Calculated properties

Ta2Ru5P (space group Pbam) by DFT (r2SCAN) → number of electrons in occupied 5d states per Ta atom 3.7, band center ε_5d − E$_{F}$ of occupied Ta states -3.41 eV, number of electrons in occupied 4d states per Ru atom 7.3, band center ε_4d − E$_{F}$ of occupied Ru states -2.88 eV, number of electrons in occupied 3p states per P atom 3.4, band center ε_3p − E$_{F}$ of occupied P states -5.39 eV
Sc2O2Te (space group P63/mmc) by DFT (r2SCAN) → number of electrons in occupied 3d states per Sc atom 1.4, band center ε_3d − E$_{F}$ of occupied Sc states -5.13 eV, number of electrons in occupied 2p states per O atom 5.0, band center ε_2p − E$_{F}$ of occupied O states -5.79 eV, number of electrons in occupied 5s states per Te atom 1.7, band center ε_5s − E$_{F}$ of occupied Te states -11.99 eV
Cs$_{2}$S$_{2}$SeV (space group C2/m) by r2SCAN+rVV10 → number of electrons in occupied 3p states per S atom 4.8, centroid of the occupied S 3p PDOS (E$_{VBM}$ = 0) -2.90 eV
Ga$_{2}$P$_{2}$Sr (space group P2$_{1}$/c) by DFT (r2SCAN) → number of electrons in occupied 4s states per Ga atom 1.1, centroid of the occupied Ga 4s PDOS (E$_{VBM}$ = 0) -6.72 eV, number of electrons in occupied 4p states per Ga atom 1.9, number of electrons in occupied 3p states per P atom 4.1, centroid of the occupied P 3p PDOS (E$_{VBM}$ = 0) -2.62 eV
AgIn4Sn4 (space group I-42m) by DFT (r2SCAN) → number of electrons in occupied 4d states per Ag atom 9.7, band center ε_4d − E$_{F}$ of occupied Ag states -5.76 eV, number of electrons in occupied 5s states per In atom 1.3, band center ε_5s − E$_{F}$ of occupied In states -5.22 eV, number of electrons in occupied 5p states per In atom 1.9, band center ε_5p − E$_{F}$ of occupied In states -3.42 eV
Ni$_{2}$RhZn$_{3}$Zr$_{3}$ (space group P-62m) by DFT (r2SCAN) → number of electrons in occupied 4d states per Zr atom 3.3, band center ε_4d − E$_{F}$ of occupied Zr states -2.27 eV, number of electrons in occupied 3d states per Ni atom 8.8, band center ε_3d − E$_{F}$ of occupied Ni states -2.28 eV, number of electrons in occupied 4d states per Rh atom 8.6, band center ε_4d − E$_{F}$ of occupied Rh states -2.68 eV
Hf4PS5 (space group C2/m) by DFT (r2SCAN) → number of electrons in occupied 5d states per Hf atom 2.9, number of electrons in occupied 3p states per P atom 3.8, band center ε_3p − E$_{F}$ of occupied P states -4.91 eV, number of electrons in occupied 3p states per S atom 4.6, band center ε_3p − E$_{F}$ of occupied S states -4.15 eV
Sc2HfTi3N6 (space group C2/m) by DFT (r2SCAN) → number of electrons in occupied 3d states per Sc atom 1.6, band center ε_3d − E$_{F}$ of occupied Sc states -4.32 eV, number of electrons in occupied 5d states per Hf atom 2.3, band center ε_5d − E$_{F}$ of occupied Hf states -4.85 eV, number of electrons in occupied 3d states per Ti atom 2.4, band center ε_3d − E$_{F}$ of occupied Ti states -3.83 eV
Pu4Sb2AsN2 (space group C2/m) by DFT (r2SCAN) → number of electrons in occupied 2p states per N atom 3.7, band center ε_2p − E$_{F}$ of occupied N states -3.48 eV
SnNb2F11 (space group Ibam) by DFT (r2SCAN) → number of electrons in occupied 2p states per F atom 5.5, band center ε_2p − E$_{F}$ of occupied F states -6.74 eV
C$_{14}$H$_{12}$O$_{3}$ (space group P-1) by r2SCAN+rVV10 → number of electrons in occupied 2p states per C atom 2.8, centroid of the occupied C 2p PDOS (E$_{VBM}$ = 0) -4.64 eV, number of electrons in occupied 1s states per H atom 0.7, centroid of the occupied H 1s PDOS (E$_{VBM}$ = 0) -5.43 eV, number of electrons in occupied 2p states per O atom 4.5, centroid of the occupied O 2p PDOS (E$_{VBM}$ = 0) -4.37 eV
Ga$_{5}$Ni$_{2}$Sc$_{4}$ (space group P2/m) by DFT (r2SCAN) → number of electrons in occupied 3d states per Sc atom 1.9, band center ε_3d − E$_{F}$ of occupied Sc states -2.02 eV, number of electrons in occupied 3d states per Ni atom 8.8, band center ε_3d − E$_{F}$ of occupied Ni states -2.17 eV, number of electrons in occupied 4s states per Ga atom 1.2, band center ε_4s − E$_{F}$ of occupied Ga states -6.45 eV
NiAs-type CrSe (space group P63/mmc) by DFT (r2SCAN) → number of electrons in occupied 3d states per Cr atom 4.8, band center ε_3d − E$_{F}$ of occupied Cr states -2.38 eV, number of electrons in occupied 4p states per Se atom 4.8, band center ε_4p − E$_{F}$ of occupied Se states -4.48 eV
Ge$_{2}$Li$_{4}$MgS$_{7}$ (space group Cc) by DFT (r2SCAN) → number of electrons in occupied 4s states per Ge atom 1.2, centroid of the occupied Ge 4s PDOS (E$_{VBM}$ = 0) -9.51 eV, number of electrons in occupied 4p states per Ge atom 2.2, number of electrons in occupied 3p states per S atom 4.9, centroid of the occupied S 3p PDOS (E$_{VBM}$ = 0) -1.64 eV
IO$_{6}$Sr$_{2}$ (space group P4/mnc) by DFT (r2SCAN) → number of electrons in occupied 5p states per I atom 1.3, band center ε_5p − E$_{F}$ of occupied I states -5.49 eV, number of electrons in occupied 2p states per O atom 5.0, band center ε_2p − E$_{F}$ of occupied O states -1.98 eV
GaHf$_{4}$N$_{2}$Sn (space group P-6m2) by DFT (r2SCAN) → number of electrons in occupied 5d states per Hf atom 2.8, band center ε_5d − E$_{F}$ of occupied Hf states -3.35 eV, number of electrons in occupied 4s states per Ga atom 1.1, band center ε_4s − E$_{F}$ of occupied Ga states -6.56 eV, number of electrons in occupied 4p states per Ga atom 2.2, band center ε_4p − E$_{F}$ of occupied Ga states -2.86 eV
Au$_{3}$Ge$_{4}$InLa$_{2}$ (space group P-4m2) by DFT (r2SCAN) → number of electrons in occupied 5s states per In atom 1.1, band center ε_5s − E$_{F}$ of occupied In states -6.60 eV, number of electrons in occupied 5p states per In atom 2.0, band center ε_5p − E$_{F}$ of occupied In states -4.80 eV, number of electrons in occupied 4s states per Ge atom 1.5, band center ε_4s − E$_{F}$ of occupied Ge states -8.96 eV
LaIr2Si (space group I41/amd) by DFT (r2SCAN) → number of electrons in occupied 3p states per Si atom 2.7, band center ε_3p − E$_{F}$ of occupied Si states -4.25 eV
MnSe$_{4}$Zr (space group P2/m) by r2SCAN+rVV10 → number of electrons in occupied 3d states per Mn atom 5.3, band center ε_3d − E$_{F}$ of occupied Mn states -3.76 eV, number of electrons in occupied 4d states per Zr atom 2.7, number of electrons in occupied 4p states per Se atom 4.5, band center ε_4p − E$_{F}$ of occupied Se states -2.99 eV
C16H8I2N2O2 (space group P21/c) by r2SCAN+rVV10 → number of electrons in occupied 2p states per N atom 3.5, centroid of the occupied N 2p PDOS (E$_{VBM}$ = 0) -6.54 eV, number of electrons in occupied 5p states per I atom 4.9, centroid of the occupied I 5p PDOS (E$_{VBM}$ = 0) -2.32 eV
Ca2AgZnN (space group P21/m) by DFT (r2SCAN) → number of electrons in occupied 4d states per Ag atom 9.9, band center ε_4d − E$_{F}$ of occupied Ag states -4.92 eV, number of electrons in occupied 3d states per Zn atom 10, band center ε_3d − E$_{F}$ of occupied Zn states -7.44 eV, number of electrons in occupied 2p states per N atom 4.9, band center ε_2p − E$_{F}$ of occupied N states -2.49 eV
SrAgAu2Ga (space group I-4m2) by DFT (r2SCAN) → number of electrons in occupied 4p states per Ga atom 2.4, band center ε_4p − E$_{F}$ of occupied Ga states -3.04 eV
Ca$_{7}$CoN$_{6}$ (space group Pbcn) by DFT (r2SCAN) → number of electrons in occupied 3d states per Co atom 7.0, centroid of the occupied Co 3d PDOS (E$_{VBM}$ = 0) -4.04 eV, number of electrons in occupied 2p states per N atom 4.7, centroid of the occupied N 2p PDOS (E$_{VBM}$ = 0) -1.79 eV
CoCr$_{3}$O$_{16}$P$_{4}$ (space group Pm) by r2SCAN+U → number of electrons in occupied 3d states per Co atom 6.8, centroid of the occupied Co 3d PDOS (E$_{VBM}$ = 0) -5.44 eV, number of electrons in occupied 3d states per Cr atom 4.0, centroid of the occupied Cr 3d PDOS (E$_{VBM}$ = 0) -2.48 eV, number of electrons in occupied 3p states per P atom 1.0, centroid of the occupied P 3p PDOS (E$_{VBM}$ = 0) -6.03 eV